First-principles data

formula; system; method; remark; result
freestanding (100)-oriented Hf0.5Zr0.5O2 thin film 6 cation layers thick, cut from the ferroelectric orthorhombic Pca2_1 phase; peroxide-forming O adatoms at a coverage of 2 per 26 Å² on each side, polar axis along [001], Hf and Zr on alternating planes; one-shot HSE06 on r2SCAN+rVV10 orbitals and geometries; not checked against measurements; "surface energy (mean of both faces, relative to the crystal and free O2 at 0 K) 2.13 J/m²; energy relative to the bulk monoclinic (P21/c) phase and free O2 at 0 K 630.8 meV per cation; energy of the crystal that it was cut from relative to the bulk monoclinic (P21/c) phase 66.1 meV per cation; energy change from the bare film (per O added as a peroxide, taking up O2, negative if favorable) 0.539 eV; change in ionisation energy from the bare film (from the bulk band edge, mean of both faces) 1.16 eV"
cubic-derived (Fm-3m) HfO2 (100) film with 5 layers of metal ions and vacuum on both sides; clean slab with symmetry constraints; one-shot HSE06 on r2SCAN+rVV10 orbitals and geometries; "not checked against measurements; keeps its phase only while its symmetry is held"; "surface energy (mean of both faces) 1.77 J/m²; energy relative to the bulk monoclinic (P21/c) phase 799.4 meV per cation"
freestanding (112)-oriented tetragonal ZrO2 (P42/nmc) thin film with a thickness of 8 cation layers; clean (1×2) slab, indexed to a 3.6 Å × 3.6 Å × 5.2 Å cell; r2SCAN on r2SCAN+rVV10 geometries; "not checked against measurements; it may have no barrier to the lower form; only metastable"; "surface energy (mean of both faces) 1.67 J/m²; energy relative to the bulk monoclinic (P21/c) phase 560.1 meV per cation; magnitude of the difference between its faces' vacuum levels 0.32 eV"